{"compound": "chalcopyrite MgSnP2", "system": "put: Na, on: Mg, density: 19, kelvin: 700, level: hse06-edges, depth: 0.99", "method": "py-sc-fermi, on r2SCAN's energies with HSE06's band edges", "remark": "with a chosen level of 0.99 eV", "log₁₀(p/cm⁻³) at 700 K": 11.8, "EF − EV at 700 K [eV]": 1.11}
{"compound": "zinc-blende CdTe", "space_group": "F-43m", "system": "put: acceptor, on: cation, density: 19, kelvin: 700, level: hse06-edges", "method": "py-sc-fermi, on r2SCAN's energies with HSE06's band edges", "log₁₀(p/cm⁻³) at 700 K": 16.9, "EF − EV at 700 K [eV]": 0.47}